Calculated properties

r2SCAN gives CSi3 in P3m1 (+1% biaxial strain in the (0001) plane, other dimensions held) a D(E) averaged from about 0.2 eV below to about 0.2 eV above EF of 0.138 states/eV per atom, a strain energy of 2.162 meV per atom and a mean in-plane stress (negative in compression) of 2.430 GPa. PBE+D3(BJ) predicts that GaBNAs in P-6m2 (+1% uniaxial strain along [11-20]) has an average volume per atom of 16.0 Å³/atom.